Calculated properties

Task: estimate the r2SCAN with HSE06 band edges result for the Cr_{i} defect in C-type Dy2O3 (growth conditions chosen to minimise the dopant's formation energy, Cr chemical potential 0 eV referenced to the element) (remark: a lower state may be missing; an unsure finite-size correction; the guest's 4f shell is frozen; not checked against measurements).
Answer: formation energy with Fermi level at valence band top (charge +5) -7.70 eV, formation energy with Fermi level at valence band top (charge +4) -7.65 eV, formation energy with Fermi level at valence band top (charge +3) -6.92 eV and formation energy with Fermi level in mid gap 1.26 eV

Task: estimate the r2SCAN with HSE06 band edges result for interstitial Au in Pb2ZrTiO6 (space group R3m) (in the growth that favours it most, with chemical potentials relative to the elements of 0 eV for Au) (remark: a lower state may be missing; an unsure finite-size correction; not checked against measurements).
Answer: formation energy with Fermi level at valence band top (charge +5) -2.40 eV

Task: estimate the r2SCAN with HSE06 band edges result for Au at the Ce position in ceria (CeO₂) (space group Fm3̄m) (optimal growth conditions for doping, Au at 0 eV and Ce at -8.97 eV on a chemical-potential scale where the pure elements are 0) (remark: not checked against measurements).
Answer: formation energy with Fermi level at valence band top (charge +1) 2.87 eV, formation energy with Fermi level at valence band top (charge 0) 4.55 eV, formation energy with Fermi level at valence band top (charge -1) 5.38 eV and formation energy with Fermi level in mid gap 3.56 eV

Q: What does hybrid DFT (HSE06) give for interstitial C in monoclinic ZrO2 (space group P21/c) (with the pure elements as reservoirs) (remark: a lower state may be missing; not checked against measurements)?
A: The formation energy with Fermi level at valence band top (charge -2) is 12.81 eV.

Task: estimate the hybrid DFT (HSE06) result for interstitial F in ZrSiO4 (space group I41/amd) (with the pure elements as reservoirs) (remark: a lower state may be missing; the guest may have taken a host atom's site; not checked against measurements).
Answer: formation energy with Fermi level at valence band top (charge +1) -0.97 eV

Task: estimate the r2SCAN with HSE06 band edges result for the Rh_{W} defect in monoclinic O3 W1 (space group P2_1/c, No. 14) (under the most favourable growth conditions for the dopant, Δμ_Rh = -0.69 eV and Δμ_W = -5.96 eV relative to the elemental phases) (remark: not checked against measurements).
Answer: formation energy with Fermi level at valence band top (charge +3) 1.16 eV, formation energy with Fermi level at valence band top (charge +2) 2.09 eV, formation energy with Fermi level at valence band top (charge +1) 2.63 eV, formation energy with Fermi level at valence band top (charge 0) 3.50 eV, formation energy with Fermi level at valence band top (charge -1) 4.79 eV and formation energy with Fermi level at valence band top (charge -2) 6.68 eV

Q: What does r2SCAN with HSE06 band edges give for the Pd_{B} defect in cubic BAs (space group F-43m, No. 216) (under the most favourable growth conditions for the dopant, Δμ_Pd = -1.03 eV and Δμ_B = -0.24 eV relative to the elemental phases) (remark: not checked against measurements)?
A: The formation energy with Fermi level at valence band top (charge +1) is 3.06 eV, the formation energy with Fermi level at valence band top (charge 0) is 3.69 eV, the formation energy with Fermi level at valence band top (charge -1) is 4.95 eV, the formation energy with Fermi level at valence band top (charge -2) is 7.17 eV and the formation energy with Fermi level in mid gap is 3.69 eV.

Q: What does r2SCAN with HSE06 band edges give for the Er_{Si} defect in tetragonal Hf1 O4 Si1 (space group I4_1/amd, No. 141) (under the most favourable growth conditions for the dopant, Δμ_Er = -8.2 eV and Δμ_Si = -7.1 eV relative to the elemental phases) (remark: not converged with the cell's size; the guest's 4f shell is frozen; not checked against measurements)?
A: The formation energy with Fermi level at valence band top (charge +3) is 2.82 eV, the formation energy with Fermi level at valence band top (charge +2) is 3.21 eV, the formation energy with Fermi level at valence band top (charge -1) is 7.50 eV and the formation energy with Fermi level in mid gap is 3.88 eV.

Task: estimate the r2SCAN+rVV10 with HSE06 band edges result for the Br_{Se} defect in triclinic Ge4 S1 Se3 (space group P-1, No. 2) (ordered alloy, 2i site, 3 Ge neighbors at 2.56 Å on average, most favorable growth conditions for the defect, Δμ_Br = -1.08 eV, Δμ_Se = -0.48 eV relative to the elements) (remark: not checked against measurements).
Answer: formation energy with Fermi level at valence band top (charge +1) 0.25 eV, formation energy with Fermi level at valence band top (charge -1) 2.91 eV and formation energy with Fermi level in mid gap 0.98 eV

Q: What does r2SCAN with HSE06 band edges give for the Pd_{Zn} defect in Se1 Zn1 (under the most favourable growth conditions for the dopant, Δμ_Pd = -0.58 eV and Δμ_Zn = -1.5 eV relative to the elemental phases) (remark: not checked against measurements)?
A: The formation energy with Fermi level at valence band top (charge +1) is 1.06 eV, the formation energy with Fermi level at valence band top (charge 0) is 1.55 eV, the formation energy with Fermi level at valence band top (charge -1) is 2.99 eV, the formation energy with Fermi level at valence band top (charge -2) is 5.44 eV and the formation energy with Fermi level in mid gap is 1.55 eV.

Task: estimate the r2SCAN with HSE06 band edges result for the Bi_{Zn} defect in cubic Mg1 Se4 Zn3 (space group P-43m, No. 215) (ordered alloy, under the most favorable growth conditions for the defect, Δμ_Bi = 0 eV and Δμ_Zn = -0.99 eV relative to the elemental phases) (remark: not converged with the cell's size; an unsure finite-size correction; not checked against measurements).
Answer: formation energy with Fermi level at valence band top (charge +3) 0.41 eV

Task: estimate the r2SCAN with HSE06 band edges result for the Pt_{Mg} defect in normal spinel MgAl2O4 (under the most favourable growth conditions for the dopant, Δμ_Pt = 0 eV and Δμ_Mg = -5.14 eV relative to the elemental phases) (remark: not checked against measurements).
Answer: formation energy with Fermi level at valence band top (charge +2) -0.66 eV, formation energy with Fermi level at valence band top (charge +1) 0.54 eV, formation energy with Fermi level at valence band top (charge 0) 3.65 eV, formation energy with Fermi level at valence band top (charge -1) 8.20 eV, formation energy with Fermi level at valence band top (charge -2) 13.15 eV and formation energy with Fermi level in mid gap 3.65 eV